DFT results

Compound & Space group & Case & Method & Surface formation energy [J/m2] \\
\hline
Sc$_{4}$RhPt$_{2}$Zn & #166 & (10-10) facet, t$_{film}$ = 4.0 Å & PBEsol & 1.60 \\
Nb$_{2}$VW & #225 & (110) facet, t$_{film}$ = 4.5 Å & PBEsol & 2.68 \\